DFT results

When the (001) surface of Pb3S2Br2 [C2/m] (7.6 Å film) is calculated with MS-PBEl (remark: doubtful: it includes the strain energy of another functional's geometry), the surface energy γ is 0.03 J/m2.